Calculated properties

r2SCAN+rVV10 gives the (0001) facet of Zn6In3GaAl2S15 (P31m, No. 157) a surface energy of 0.31 J/m².

r2SCAN meta-GGA gives the (103) facet of Ni13Pt2 (P-1, No. 2) a surface energy of 1.93 J/m².

r2SCAN+U gives the (010) facet of Sr8Ti5Tc3O24 (Pmmm, No. 47) a surface energy of 1.37 J/m².

r2SCAN meta-GGA gives the (101) surface of chalcopyrite ZnGeAs2 (I-42d) a surface energy of 0.75 J/m².

r2SCAN meta-GGA gives the (010) facet of Sr2RhO5 (Pna21, No. 33) a surface energy of 0.93 J/m².

r2SCAN meta-GGA gives the (02-21) facet of Ta2Co3Ni (R-3m, No. 166) a surface energy of 2.77 J/m².

r2SCAN meta-GGA predicts that the (11-20) facet of Cr2Ru3Al (P-3m1, No. 164) has a surface energy of 2.54 J/m².

r2SCAN meta-GGA gives the (210) facet of TiMnFe4 (F-43m, No. 216) a surface energy of 2.40 J/m².

r2SCAN meta-GGA gives the (310) facet of HfTi6Mn8Al (Pm-3m, No. 221) a surface energy of 1.83 J/m².

r2SCAN meta-GGA gives the (103) facet of ThFe2Ge2 (I4/mmm, No. 139) a surface energy of 1.15 J/m².

r2SCAN meta-GGA predicts that the (10-1) surface of NaMn3AlO8 (P21) has a surface energy of 0.98 J/m².

r2SCAN meta-GGA predicts that the (100) facet of Ba3NF3 (P21/m, No. 11) has a surface energy of 0.26 J/m².